{"formula": "NbNi2", "sg": "I4/mmm", "case": "neutral Ni-on-Nb antisite, 27-atom cell", "xc": "DFT (PBEsol)", "near-Fermi-level density of states (DOS, window half-width ≈ 0.4 eV) [states/eV per atom]": 0.759}
{"formula": "ordered Sn0.125Si0.875C", "sg": "#5", "case": "neutral antisite C on the Si sublattice (CSi) (site 2 of 4), supercell size: 48 atoms", "xc": "hybrid DFT (HSE06)", "avg. 1NN radial relaxation around the defect (+ outward, − inward) [Å]": -0.225, "maximum displacement of a host atom from its unrelaxed position [Å]": 0.233}
{"formula": "SrLa4", "sg": "I4/mmm", "case": "Eu substituting for Sr, 1 in 5", "xc": "DFT (PBEsol)", "substitution energy [eV]": -0.16}
{"formula": "HfTi2VSi8", "sg": "#1", "case": "neutral antisite vanadium on the Si sublattice (next to 2 Hf, 2 Si, 2 Ti and 2 V), 36-atom cell, chemical potentials of the pure elements", "xc": "DFT (r2SCAN)", "E_f [eV]": 0.64}
{"formula": "BaMgAu", "case": "thin film exposing the (101) face, approximately 12 Å thick, indexed in the ordered unit cell, with Si on the outermost Au sites", "xc": "BEEF-vdW", "near-Fermi-level density of states (DOS, window half-width ≈ 0.2 eV) [states/eV per atom]": 0.691}
{"formula": "MgRuFeP2", "sg": "#119", "case": "Pt-for-Ru substitution (PtRu), 1 in every 5 substituted", "xc": "HISS", "near-Fermi-level density of states (DOS, window half-width ≈ 0.4 eV) [states/eV per atom]": 0.236}
{"formula": "LiAgSO4", "sg": "I-4", "xc": "DFT (r2SCAN)", "remark": "doubtful", "hole effective mass m_h* harmonically averaged over directions [m_e]": 8.036}
{"formula": "Ru2Cl5I", "sg": "Amm2", "case": "Sn substituting for Ru, 1 in 8", "xc": "rVV10", "near-Fermi-level density of states (DOS, window half-width ≈ 0.4 eV) [states/eV per atom]": 0.773}